First-principles data

| Crystal | Symmetry | System | Method | Result |
|---|---|---|---|---|
| 3C-silicon carbide (110) surface | F-43m | 9.2 Å slab, dangling bonds saturated with H | DFT-LDA | ionization energy 5.26 eV |
| 2H-niobium disulfide | - | freestanding sheet, 3 monolayers | PBE+D3(BJ) | mean distance to the nearest neighbour 2.466 Å; height between the outermost atoms 15.12 Å; mean spacing of the layers 5.989 Å |
| AuIn2Sb2 | P-1 | - | GGA-PBEsol | density of states within about 0.4 eV of the Fermi level 0.392 states/eV per atom |
| chromium(II) fluoride (001) surface | P2₁/c | 9.4 Å thin film | r²SCAN | magnetic moment 1.33 μB per atom |